DFT results

Ni4CuGa3 [#65], (221) surface, slab: large
functional: r2SCAN
adsorption energy E_ads of H at the r2SCAN level: -0.67 eV
adsorption energy E_ads of Cl at the r2SCAN level: -1.22 eV
r2SCAN adsorption energy of H relative to that of Cl: 0.55 eV